| crystal | symmetry | case | method | remark | result |
|---|---|---|---|---|---|
| the reaction CH3NH* → CH3* + NH* on N/Ti-terminated TiN(100) | - | - | rev-vdW-DF2 | - | breaking C-N bond distance at the TS 2.13 Å; abs(ν_imag) at the TS, rigid slab 587 cm^-1; net QTAIM charge on the adsorbate in the transition state -0.84 e; ΔE_ZPE‡ for the forward reaction -0.15 eV |
| Al(dmap)I2 adsorbed on Al/Ni-terminated NiAl(110) | - | dmap: 1-dimethylamino-2-propoxide | detailed balance with unit sticking on r2SCAN+rVV10//rev-vdW-DF2 | the same calculation in rev-vdW-DF2 missed its lab check on binding energies; a bond is so stretched that an adsorbate may be little more than its pieces; some starts fell apart, so it may be short-lived | log10 of the rate constant for desorption in s⁻¹ at 200 °C -1.6; log10 of the rate constant for desorption in s⁻¹ at 300 °C 1.9; log10 of the rate constant for desorption in s⁻¹ at 400 °C 4.4 |
| amorphous Ta2O5 with 4.7 OH per nm² | - | reaction O-H* + RuCp2 → O-Ru(C5H5)* + CpH (RuCp2 = bis(cyclopentadienyl)ruthenium), 1.27 nm² cell, gas at 10 Pa | transition-state theory on r2SCAN+rVV10 | not checked against measurements; one patch of a glass that a learned potential made; the slab has a lower form | Arrhenius activation energy for desorption of the gaseous product at 250 °C 1.28 eV; log10(ν_des / s⁻¹) of the gaseous product at 250 °C 18.2; log10(k_des/s⁻¹) of the gaseous product at 250 °C 5.8 |
| a C vacancy near the interface of SiO2 on 4H-SiC(11-20) | - | 2.2 Å into the 4H-SiC from interface 2, at a site bonded to 4 Si | DFT-HSE06 | one site in one model; one charge is only metastable; the defect moves or rebonds away from this site; this method missed its lab check; includes rebonding | 1D configuration coordinate offset ΔQ, charge states 0/-2 14.6 amu^½ Å |
| an adlayer of NH on Mo/N-terminated β-Mo2N(001) | - | 1.08 nm² cell | r2SCAN+rVV10//rev-vdW-DF2 | not checked against measurements | ΔEf per adsorbate at 0.9 nm^-2 vs. NH3(g) and H2(g), mean -0.77 eV; ΔEf per adsorbate at 3.7 nm^-2 vs. NH3(g) and H2(g), mean -0.58 eV; ΔEf per adsorbate at 5.6 nm^-2 vs. NH3(g) and H2(g), mean -0.32 eV; ΔEf per adsorbate at 6.5 nm^-2 vs. NH3(g) and H2(g), mean -0.25 eV; ΔEf per adsorbate at 16.7 nm^-2 vs. NH3(g) and H2(g), mean 0.50 eV |
| combined attack of HF and H3O⁺ on a SiF3-OSiF3 cluster representing SiO2 with Si–O bond rupture in aqueous medium | - | associative reaction path, 1 M etchant as a preformed complex, 3 added explicit waters | ωB97M-V/SMD//B3LYP-D4 | this method missed its lab check | electronic energy of the entrance-channel complex relative to the separated-reactant asymptote -34.5 kJ mol⁻¹; ΔE_elec of TS1 (Si–F formation, H transfer) vs. separated reactants -39.2 kJ mol⁻¹; ΔE_elec of the first intermediate (adduct) vs. separated reactants -70.4 kJ mol⁻¹; electronic energy of TS2 (Si–O bond formation) relative to separated reactants -52.5 kJ mol⁻¹; electronic energy ΔE of intermediate 2 (adduct) referenced to the free reactants -69.3 kJ mol⁻¹; electronic energy of TS3 (H transfer) relative to the separated reactants -52.0 kJ mol⁻¹ |
| am-InGaZnO4 | - | O atom (bonded to 2 In and 1 Ga; 2.79 Å from the defect) at an O vacancy (charge 0; the missing O was bonded to 1 In, 1 Ga and 1 Zn; nearest metals Ga at 1.7 Å, Zn at 1.8 Å, In at 2.4 Å, Zn at 3.2 Å and In at 3.4 Å) | DFT-r2SCAN | such values missed their lab check; a learned potential made the glass | ¹⁷O quadrupolar coupling constant C_Q 4.90 MHz; η (EFG) 0.86 |
| a stack of SiO2 on Si0.75Ge0.25(001) strained to Si | - | interface 1 | HISS | one small model of the interface; the alloy is an ordered stand-in; the same calculation in HSE06 missed its lab check | height of the Si0.75Ge0.25 valence band maximum above that of amorphous SiO2 4.27 eV; E_CBM(a-SiO2) − E_CBM(Si0.75Ge0.25) 3.10 eV |
| diamond cubic Si | - | Nb_i defect, charge +2, spin 3/2, about Td symmetry, nucleus: Si with 4 Si at 2.34 to 2.36 Å, 4.83 Å from the atom with the most spin, mean of 4 alike | r2SCAN on HSE06 geometries | sensitive to the k-mesh; rough, as it's sensitive to the k-mesh; the isotropic part lacks core polarization | isotropic hyperfine interaction with the ²⁹Si nucleus -8.74 MHz; b(²⁹Si) (A∥ = a + 2b) -1.41 MHz |
| Ga-Zn-O in the amorphous phase (Ga:Zn at. ratio 5:1) | - | Ga atom (neighbours O at 1.90, 1.92, 1.93, 1.95 and 2.00 Å; nearest metal Ga at 2.89 Å; 2.28 Å from the defect) at an O vacancy (charge +2; the missing O was bonded to 1 Ga and 2 Zn; nearest metals Ga at 2.3 Å, Zn at 2.9 Å, Ga at 2.9 Å, Zn at 2.9 Å and Ga at 3.3 Å) | DFT-r2SCAN | such values missed their lab check; a learned potential made the glass | ⁷¹Ga quadrupolar coupling constant C_Q 24.4 MHz; η (EFG) 0.42 |
| elementary step CH2CHCC* → CHCHCC* + H* on the Si-terminated (011) surface of PtSi (axes b < a < c) | - | - | harmonic transition-state theory on rev-vdW-DF2 | this method missed its lab check on barriers; the surface itself rearranges | 200 °C forward rate constant, log10(k/s⁻¹) 3.8; 300 °C forward rate constant, log10(k/s⁻¹) 5.5; 400 °C forward rate constant, log10(k/s⁻¹) 6.8 |
| lanthanum-doped GaN, hexagonal BN-like polymorph with planarity enforced, 4.17% cation-site doping | - | unstressed, disorder represented by a single Ga46La2N48 quasirandom cell | HSE06 on r2SCAN+rVV10 geometries | this method missed its lab check | calculated band gap (counting any defect levels) 2.54 eV |
| Si(100)-(2×1) with H-Si-Si-H dimers versus OH-terminated amorphous SiO2 (4.1 groups/nm²) | - | initial uptake of GeCl4 with no inhibitor, precursor partial pressure 10 Pa | transition-state theory on r2SCAN+rVV10 (no better than guessing on published processes) | this method missed its lab check on sticking probabilities; first steps on ideal surfaces, not a film's selectivity; one patch of a glass that a learned potential made; the reference surface relaxed to a lower form; the slab has a lower form; this approach missed its lab check on selectivity; uptake on SiO2 may be too high | log10(uptake rate on H-terminated Si / uptake rate on SiO2) at 500 °C -4.6; log10(uptake rate on H-terminated Si / uptake rate on SiO2) at 600 °C -3.8 |
| a-MoO3 with 4.1 OH/nm² (Mo native oxide model) | - | tetrakis(dimethylamido)hafnium adsorbed on a full inhibitor layer of ethanol (bound by EtOH + OH* → C2H5O* + H2O; 3.4 per nm²), less one molecule per cell,, 1.46 nm² surface unit cell | transition-state theory on HSE06-D3(BJ)//r2SCAN+rVV10 | not checked against measurements; a structure isn't fully relaxed; one patch of a glass that a learned potential made; with estimated vibrations | Arrhenius parameter Ea of molecular desorption at 250 °C 2.13 eV; log10 of the molecular desorption rate constant in s⁻¹ at 150 °C -5.0; log10 of the molecular desorption rate constant in s⁻¹ at 250 °C -0.1; log10 of the molecular desorption rate constant in s⁻¹ at 350 °C 3.1 |
| Ga-Zn-O in the amorphous phase (Ga:Zn at. ratio 1:1) | - | Ga atom (bonded to 5 O; 3.22 Å from the defect) at an O vacancy holding one H (charge +1; as H on metal; the missing O was bonded to 3 Ga; nearest metals Ga at 1.7 Å, Ga at 2.0 Å, Ga at 2.7 Å, Zn at 3.2 Å and Zn at 3.2 Å) | DFT-r2SCAN | such values missed their lab check; a learned potential made the glass | ⁷¹Ga quadrupolar coupling constant C_Q -19.1 MHz; η (EFG) 0.64 |
| a single Ru adatom at an A step (with a square microfacet), with Sb in every third site of its edge, of Ru(0001) | - | - | transition-state theory on RPBE with PBEsol's prefactor | the same calculation in r2SCAN+rVV10 missed its lab check on barriers; the adatom is metastable, as it's lower once it enters or rearranges the surface; functionals disagree on its spin; the added element's arrangement is assumed; the prefactor is assumed, and may be tenfold off | exchange-mediated step-descent rate per path, 25 °C 740000 s⁻¹; exchange-mediated step-descent rate per path, 100 °C 1.6e+07 s⁻¹; exchange-mediated step-descent rate per path, 250 °C 5.3e+08 s⁻¹; exchange-mediated step-descent rate per path, 400 °C 3.7e+09 s⁻¹ |
| bare a-HfO2 slab | - | etch step *Hf + *OH + HBr(g) → *Hf-Br + H2O(g) (HBr turning OH into H2O; once the site has reacted with 1 HBr), surface unit cell of 1.19 nm² | HSE06-D3(BJ)//r2SCAN+rVV10 | not checked against measurements; a better way to the gas may need less; one patch of a glass that a learned potential made; the barrier may be largely the molecule's release from another site | effective barrier including desorption, defined as the largest rise from any state to a later state 1.45 eV |
| the gas-phase oxidative addition Pt(CH3)2 + CH3OH → PtH(CH3O)(CH3)2 | - | - | r2SCAN-D4//ωB97X-D3(BJ) | the same calculation in ωB97M-V missed its lab check on transition metals' reaction enthalpies | ΔH_rxn at 298 K -24.5 kJ mol⁻¹ |
| AlN (wurtzite), Sc content 25% of cation sites | - | unstressed, disorder represented by a single Al36Sc12N48 quasirandom cell | DFT (LDA) | the same calculation in r2SCAN+rVV10 missed its lab check | high-frequency relative permittivity ε∞ perpendicular to c 5.14; ε∞,∥ 5.41 |
| gaseous NH2I | - | name: iodoamine | ωB97M-V//ωB97X-D3(BJ) | - | E(cation//cation) − E(cation//neutral) -0.45 eV; anion ΔE_relax (neutral geometry → loosely bound fragments) -1.40 eV |
| hexagonal La2O3 | - | W_La defect | r2SCAN with HSE06 band edges | - | E_ZPL (hole capture, initial charge +2) 3.26 eV; Franck–Condon shift for hole capture at charge +2 1.10 eV; avg. phonon energy (h⁺ capture at q = +2) 65 meV; lower bound on the Huang–Rhys factor S for hole capture in charge state +2 16.9; ΔEb (classical, nonradiative hole capture, q = +2) 1.06 eV; emission FWHM at 300 K for hole capture in charge state +2 0.68 eV |
| CuAu-ordered GaAlAs2 | P-4m2 | Pb on Al's site, an ordered alloy | r2SCAN with HSE06 band edges | this method missed its lab check | maximum stable charge state, q_max 1 e |
| vacancy-compensated Nd-doped Pca2₁ ZrO2, Nd on 6.25% of cation sites and vacancies on 1.56% of O sites | - | zero pressure, single Zr30Nd2O63 SQS realization, uniform (no nucleation or domain walls) switching via Pbcm with through-plane O displacement past the cations | DFT-PBEsol | the same calculation in r2SCAN+rVV10 missed its lab check; real films switch at far lower fields | Ec (intrinsic, max. path slope, forward) 15.1 MV/cm; Ec,int from the path's maximum slope, backward direction 14.5 MV/cm |
| adsorbate-free Co(0001) surface | - | ordered monolayer of the alcohol C4H10O (R-OH → RO* + ½ H2, R = butyl), coverage 4.76 molecules nm⁻², 1 per surface cell | r2SCAN+rVV10 on rev-vdW-DF2 geometries | not checked against measurements | average reaction energy per adsorbate (uncoated surface and gas as reference, negative = favourable) -1.08 eV; bare-substrate work function 5.11 eV |